At the r2SCAN+rVV10 level, a surface O atom (bonded to H and 2 Al, and to Al of the adsorbate; level with the adsorbate-free surface's top heavy atom; one of 2 alike) beside the adsorbed product of the step O-H* + AlMe2Cl → O-AlMeCl* + CH4 on hydroxyl-terminated α-Al2O3(0001) at a bridging OH coverage of 15.3 nm⁻² (at a coverage of 0.73/nm²) (remark: the product may have lower forms) shows an O–H bond length of 0.97 Å, a minimum O–Al bond length of 1.89 Å, a longest O–Al bond length of 2.00 Å and a d(O–Al_ads) of 2.06 Å. At the r2SCAN+rVV10 level, a surface O atom (bonded to H and Si, and to Hf of the adsorbate; level with the adsorbate-free surface's top heavy atom) beside the adsorbed product of the step Hf-O-H* + HfCl4 → Hf-O-HfCl3* + HCl (earlier: HfCl4 binds at O-H and loses Cl as HCl, then H2O replaces the grafted group's Cl with OH, releasing HCl (three times)) on low-cristobalite SiO2 (101) facet terminated by single silanols at 4.9/nm² (at a coverage of 0.61/nm²) (remark: the product may have lower forms) shows an O–H bond length of 0.98 Å, an O–Si bond length of 1.69 Å and a d(O–Hf_ads) of 2.26 Å. At the r2SCAN+rVV10 level, a surface O atom (bonded to H and 3 Zn; level with the adsorbate-free surface's top heavy atom) beside the adsorbed product of the step OH* + aniline → NHPh* + H2O on hydroxylated w-ZnO(0001) with a bridging OH coverage of 5.6 nm⁻² (at a coverage of 0.92/nm²) (remark: the slab has an unscreened polarization field; the product may have lower forms) shows an O–H bond length of 0.96 Å, a minimum O–Zn bond length of 2.06 Å and a longest O–Zn bond length of 2.20 Å. According to r2SCAN+rVV10, a surface O atom (bonded to H and Hf, and to Hf of the adsorbate; donating an H bond to I; 0.1 Å above the adsorbate-free surface's top heavy atom) beside reacted HfI4 (split into HfI3 (on Hf and O) and I (on Hf)) on HfO2(-111) (monoclinic, hydroxylated, 2.3 terminal OH nm⁻² + 2.3 bridging OH nm⁻²) (at a coverage of 0.76/nm²) (remark: other products may be lower) has an O–H bond length of 1.00 Å, an O–Hf bond length of 2.14 Å, a d(O–Hf_ads) of 1.98 Å and a d(H···I) of the donated H-bond of 2.29 Å.